According to DFT-r2SCAN, BaGaF5 [P212121] has a formation energy of -3.53 eV atom⁻¹. At the DFT-r2SCAN level, triclinic RbBi₂F₇ [P1, no. 1] shows a formation energy of -2.69 eV atom⁻¹. At the DFT-r2SCAN level, rhombohedral AlZr₃O₃N₃ [R3̄, no. 148] shows a formation energy of -2.56 eV atom⁻¹. According to DFT-r2SCAN, orthorhombic K₂Mn₃Te₄ [Ibam, no. 72] has a formation energy of -0.91 eV atom⁻¹. At the r²SCAN+rVV10 level, rhombohedral PtZrSe₂S₂ [R3̄m, no. 166] shows a formation energy of -1.11 eV atom⁻¹. At the DFT-r2SCAN level, trigonal PdBrF [P3m1, no. 156] shows a formation energy of -0.90 eV atom⁻¹. According to r²SCAN+rVV10, trigonal Bi₄Te₃ [P3̄m1, no. 164] has a formation energy of -0.17 eV atom⁻¹. At the r²SCAN+rVV10 level, Cu2GaSe2I [I-4m2] shows a formation energy of -0.42 eV atom⁻¹. At the r²SCAN+U level, rhombohedral CsMnPO₄ [R3̄, no. 148] shows a formation energy of -2.46 eV atom⁻¹. According to r²SCAN+rVV10, trigonal SrInAlAs₂ [P3̄m1, no. 164] has a formation energy of -0.80 eV atom⁻¹. At the DFT-r2SCAN level, hexagonal Zr₂SiP₆ [P6̄2m, no. 189] (spin polarization neglected) shows a formation energy of -0.52 eV atom⁻¹. According to r²SCAN+rVV10, monoclinic RbCrBr₃ [P2₁/c, no. 14] has a formation energy of -1.42 eV atom⁻¹. At the r²SCAN+U level, monoclinic Bi₂AlCrO₆ [Pc, no. 7] shows a formation energy of -2.10 eV atom⁻¹. At the DFT-r2SCAN level, tetragonal TaFe₃Sb₂ [P4̄m2, no. 115] shows a formation energy of 0.06 eV atom⁻¹. At the DFT-r2SCAN level, La(SeO4)Br [C2/m] shows a formation energy of -1.85 eV atom⁻¹. According to DFT-r2SCAN, orthorhombic Ce₄AuN₄Br₃ [Amm2, no. 38] has a formation energy of -1.73 eV atom⁻¹. At the r²SCAN+rVV10 level, cubic MgHg₃Se₄ [P4̄3m, no. 215] shows a formation energy of -0.52 eV atom⁻¹. According to r²SCANh, cubic BaZrO₃ has a formation energy of -3.62 eV atom⁻¹. When BaZrO3 (Pm-3m) is measured, the formation enthalpy is -1769 kJ/mol (cubic, 298 K). According to r²SCAN+rVV10, monoclinic KCrSnS₄ [P2₁/m, no. 11] has a formation energy of -1.03 eV atom⁻¹. According to DFT-r2SCAN, Cr5Mn2Fe [P4/mmm] has a formation energy of 0.02 eV atom⁻¹. According to DFT-r2SCAN, Nb2AuC [P63/mmc] has a formation energy of -0.47 eV atom⁻¹. According to r²SCAN+rVV10, monoclinic Ca₃Y₄Te₅Br₈ [C2/m, no. 12] has a formation energy of -1.98 eV atom⁻¹. At the DFT-r2SCAN level, monoclinic LiMn₂Ti₃O₈ [C2/m, no. 12] shows a formation energy of -2.72 eV atom⁻¹. According to DFT-r2SCAN, tetragonal BaRuSbF [P4/mmm, no. 123] has a formation energy of -1.91 eV atom⁻¹.